Compound	Space group	System	Method	Remark	Result	measured
yttrium tantalate	#36	uniaxial [001] strain of -3%	PBEsol	doubtful	average electron effective mass 1.74 m_e	-
In8As7Sb	#115	+2.4% isotropic strain within the (001) plane	r²SCAN	-	energy difference ΔE with respect to the unstrained lattice 6.920 meV/atom; direction-averaged in-plane stress σip (positive for tension) 1.606 GPa	-
aluminum tetraoxycarbide	#36	uniaxial [100] strain of +1%	HSE06	-	strong-absorption onset (α = 10 μm⁻¹) 6.255 eV; R(589 nm) 7.266 %; refractive index at 589 nm 1.738; imaginary refractive index (589 nm) 0.000; refractive index at 193 nm 2.110; imaginary refractive index (193 nm) 0.166	unstrained Al4CO4 (orthorhombic): refractive index = 2.01 (at 589 nm, greatest principal value)
Ni3Co4Ag	#8	-	PBEsol	-	total magnetic moment per atom 1.05 μ_B/atom	-